{"compound": "lone Ti ad-atom on Ru(10-10)", "method": "transition-state theory on r2SCAN+rVV10 with PBEsol's prefactor", "remark": "this method missed its lab check on barriers; the slab's magnetism may be an artefact", "hopping rate per path in the second easiest direction at 25 °C [s⁻¹]": 2.6e-06, "hopping rate per path in the second easiest direction at 100 °C [s⁻¹]": 0.010, "hopping rate per path in the second easiest direction at 250 °C [s⁻¹]": 120, "hopping rate per path in the second easiest direction at 400 °C [s⁻¹]": 23000}